DFT-r2SCAN gives an O atom (bonded to 2 In, 1 Ga and 1 Zn; to 1 In, 1 Ga and 1 Zn without the defect; 3.56 Å from the defect) at interstitial H (charge +1; as a hydroxyl; nearest metals Zn at 2.5 Å, Zn at 2.6 Å, In at 2.7 Å, Zn at 2.9 Å and Zn at 3.0 Å) in non-crystalline InGaZnO4 formed by cooling at 3 kelvin per picosecond (remark: such values missed their lab check; a learned potential made the glass) a quadrupole coupling C_Q of ¹⁷O of 1.88 MHz and a field-gradient asymmetry η of 0.27.